{"compound": "ordered Si0.25Ge0.75", "space_group": "No. 115", "method": "PBEsol", "mass density [g/cm³]": 4.605, "average nearest-neighbour interatomic distance [angstrom]": 2.424, "a-axis lattice constant [angstrom]": 3.974, "lattice parameter c [angstrom]": 5.616, "average nearest-neighbor distance at the 4-coordinate Si site [angstrom]": 2.415}
{"compound": "Zn4SbB3O10", "space_group": "No. 8", "method": "PBE", "mass density [g/cm³]": 4.456, "average nearest-neighbour interatomic distance [angstrom]": 1.582, "a-axis lattice constant [angstrom]": 7.994, "b-axis length [angstrom]": 16.36, "lattice parameter c [angstrom]": 3.401, "lattice angle β of the conventional cell [degrees]": 105.2}